With r2SCAN, we obtain for Pd2ZnIn (space group P4/mmm) an elastic stiffness C11 of 156 GPa, an elastic stiffness C12 of 140 GPa, an elastic stiffness C13 of 140 GPa, an elastic stiffness C33 of 159 GPa, an elastic stiffness C44 of 67.5 GPa and an elastic stiffness C66 of 59.1 GPa.
Calculations on LiNaK2O2 (space group No. 72) with r2SCAN yield a Na quadrupolar coupling constant CQ (absolute value) of 3.93 MHz, a Na NQR frequency ν_NQR (highest line) of 2.05 MHz, a Vzz at the Li nucleus of -0.118 ×10²¹ V/m², an asymmetry parameter of the electric field gradient at Li of 0.88, a Li quadrupolar coupling constant CQ (absolute value) of 0.114 MHz and a Li NQR frequency ν_NQR (highest line) of 0.064 MHz.